Simulation summary

1. La1 Ru1(11-20) slab [P6<sub>3</sub>/mmc], slab thickness = 4.9 Å: rev-vdW-DF2 work function 2.3 eV
2. Al1 N1 Nb1 Ti1 [P-6m2], neutral niobium antisite on the aluminum site (Nb<sub>Al</sub>) (next to 6 Al and 6 Nb), calculated in a cell of 32 atoms: r2SCAN (remark: doubtful: the cell, or its vacuum, may be too small for this result) mean outward shift of the defect site's first shell of neighbours 0.023 Å
3. In1 S3 Sc1, neutral scandium-site vacancy (V<sub>Sc</sub>) in a sheet, calculated in a cell of 20 atoms: r2SCAN (remark: doubtful: the cell, or its vacuum, may be too small for this result) ionization energy 6.7 eV
4. Mo6 V1(10-11) slab [R-3m], slab thickness = 3.7 Å: r2SCAN+rVV10 work function 4.1 eV
5. Au5 Ca4 Si3 [Cm], neutral gold-site vacancy (V<sub>Au</sub>) (site 3 of 5), pure-element reservoirs, 36-atom supercell: r2SCAN formation energy 1.6 eV
6. N1 V8 [P4<sub>2</sub>/mnm]: PET-OMAD-S (machine-learned potential) shear modulus (Hill average) 59.11 GPa, Young's modulus (Hill average) 161.0 GPa, elastic constant C11 270.2 GPa, elastic constant C12 173.8 GPa, elastic constant C13 137.5 GPa, elastic constant C33 308.8 GPa
7. WMoS3Se [P-6m2], Ti substituting for W (site 2 of 2), 1 in 6: PBEsol0 (remark: doubtful) net spin moment of the cell 0.500 μB, largest spin moment on one atom 0.145 μB
8. Cu1 Ge1 Zr1 [Pnma], scandium replacing zirconium (Sc<sub>Zr</sub>), 1 of 8 replaced: r2SCAN+SOC (remark: doubtful: it includes the strain energy of another functional's geometry) substitution energy -0.1 eV
9. Ag1 Pd12 Sn3 [P4/mmm], antimony replacing tin (Sb<sub>Sn</sub>) (site 1 of 2), 1 of 6 replaced: r2SCAN+SOC density of states within about 0.4 eV of the Fermi level 0.625 states/eV per atom
10. ordered Ga<sub>0.75</sub>Al<sub>0.25</sub>P<sub>0.625</sub>Sb<sub>0.375</sub> [R3m], neutral phosphorus antisite on the aluminum site (P<sub>Al</sub>) (site 2 of 2), calculated in a cell of 48 atoms: PBEsol0 calculated widest gap near the Fermi level 0.647 eV, calculated gap between filled and empty levels 0.647 eV
11. Cu4 Rh1 Ti1 [F-43m], neutral rhodium-site vacancy (V<sub>Rh</sub>), calculated in a cell of 24 atoms: HSE06 density of states within about 0.4 eV of the Fermi level 0.429 states/eV per atom
12. Mg1 Se4 Te2 Zn5 [P31m]: HSE06 volume 26 Å³ per atom